Computed values

PBEsol ΔSCF on r²SCAN geometries run on cubic GaAs, arsenic interstitial, charge -1, atom: As with 2 Ga at 2.34 to 2.38 Å and 1 As at 2.37 Å, part of the defect (remark: such values missed their lab check; one k-point can split like atoms by about 0.3 eV) finished: As 3d XPS chemical shift relative to the defect-free host = -1.06 eV